compound  symmetry  system  method  remark  result
Ca2Au3In6  P-62m  197Au Mössbauer spectrum  r²SCAN  -  quadrupolar splitting for Au 1.30 mm/s; electric field gradient V_zz at Au 10.7 ×10²¹ V/m²; η of the EFG at Au 0.96
LaC₂IO₆  #15  temperature: 300 K  r²SCAN  -  κ-weighted median phonon group velocity for transport along the least conductive direction 1.9 km/s; median lifetime of phonons carrying heat along the worst-conducting direction 6.2 ps
Gd₀.₃₇₅Lu₀.₆₂₅TaO₄  #13  random mixed crystal  r²SCAN  -  net spin moment m_s 0.00 μB/atom
P6₃/mmc Ti₂AlN(0001)/C2/c ZnSiO₃(100)  -  -  r2SCAN+rVV10  -  interface dipole 2.43 eV
Sr₅PtAg  #11  -  r²SCAN  -  electric field gradient V_zz at Pt 4.70 ×10²¹ V/m²; η of the EFG at Pt 0.71
Sr₈Mg₂Au  #12  -  r²SCAN  -  electric field gradient V_zz at Mg -0.45 ×10²¹ V/m²; η of the EFG at Mg 0.15; unsigned quadrupole coupling constant (QCC) of Mg 2.15 MHz; maximum magnesium nuclear quadrupole resonance (NQR) frequency 0.642 MHz; electric field gradient V_zz at Au -17.7 ×10²¹ V/m²; η of the EFG at Au 0.70
VCoNiIr  #47  -  r²SCAN  -  electric field gradient V_zz at Ir -8.40 ×10²¹ V/m²; η of the EFG at Ir 0.09; unsigned quadrupole coupling constant (QCC) of Ir 166 MHz; maximum iridium nuclear quadrupole resonance (NQR) frequency 83.0 MHz
MgMnCu₄Al₂  #123  -  r2SCAN + spin-orbit coupling  -  MAE per unit volume -0.033 MJ/m³; E_MAE -0.022 meV per magnetic atom
Ta₃Nb₂Au₂  #2  -  r²SCAN  -  unsigned quadrupole coupling constant (QCC) of Au 146 MHz; maximum gold nuclear quadrupole resonance (NQR) frequency 78.1 MHz
Sr₂SnS₃F₂  #62  n-type carriers  HSE06 + spin-orbit coupling  -  thermopower S with 1e+18 carriers/cm³ at 300 K -453 μV/K; thermopower S with 1e+19 carriers/cm³ at 300 K -260 μV/K; thermopower S with 1e+20 carriers/cm³ at 300 K -105 μV/K; thermopower S with 1e+21 carriers/cm³ at 300 K -25 μV/K
Sr₄Cr₃O₁₀  #64  -  r2SCAN+U  -  E_form -2.71 eV atom⁻¹
GaN with an a-Ba₀.₇Sc₀.₃O₁.₁₅ overlayer  -  -  r2SCAN with hybrid band edges  a learned potential made the glass; this method missed its lab check  valence band offset ΔE_v (positive if lower in the insulator) 0.187 eV